Calculated properties

formula, space group, method, valence-band spin splitting [meV], spin-splitting coefficient αVB [eV Å], CB spin splitting [meV], coefficient α of the linear-in-k spin splitting in the conduction band [eV Å]
BaCdPH, R3̄m, r2SCAN + spin-orbit coupling, 0.00, 0.00, 0.00, 0.00
zinc antimonite, P4₂/mbc, r2SCAN + spin-orbit coupling, 0.00, 0.00, 0.00, 0.00
Sc₂Zr₂O₇, C2/m, r2SCAN + spin-orbit coupling, 0.00, 0.00, 0.00, 0.00
GeSbTe, Pnna, r2SCAN + spin-orbit coupling, 0.00, 0.00, 0.00, 0.00